DFT results

crystal & theory & remark & valence band offset of the film with respect to the substrate [eV] & conduction band offset of the film with respect to the substrate [eV] \\
\hline
Ia-3 Sc2O3(100) on Fm-3m Tl2PtCl6(100) & r2SCAN+rVV10 with HSE06 band edges & - & 0.12 & 3.24 \\
hexagonal CdSe (10-10)/SrNiF6 (10-10) heterojunction & r2SCAN+rVV10 with HSE06 band edges & - & 3.19 & 0.81 \\
ZnSiAs2 (100)/Si3Ge (110) [diamond structure (100)] heterojunction, fit 3 & r2SCAN+rVV10 with dielectric-dependent hybrid r2SCAN band edges & not checked against measurements & -0.02 & 0.95 \\
Zn3Mo2O9 (001)/ZnSe (111)A heterojunction & r2SCAN+rVV10 with HSE06 band edges & - & -2.14 & -0.08 \\
P-4m2 HgCdTe2(100) [zincblende (110)] on P-4m2 Si3Ge(112) [diamond structure (110)] & r2SCAN+rVV10 with HSE06 band edges & - & -0.35 & -0.74 \\
HfPdSn (110)/YAlO3 (001) heterojunction & r2SCAN+rVV10 with HSE06 band edges & - & 4.04 & -2.74 \\
P63mc AlN(0001)A on P63/mmc WS2(0001) & r2SCAN+rVV10 with HSE06 band edges & - & -0.61 & 3.53 \\
As2Te3 (001)/YF3 (111) heterojunction & r2SCAN+rVV10 with HSE06 band edges & - & 5.12 & -4.53 \\